[PBEsol] InVO4 (I41/a): highest zone-centre vibration of the computed cell = 812.0 cm⁻¹
[MACE-MPA-0 (machine-learned potential)] Si3Ge5 (P-43m): highest zone-centre vibration of the computed cell = 332.5 cm⁻¹, energy of mixing from Ge and Si in the Fd-3m structure = 16.76 meV/atom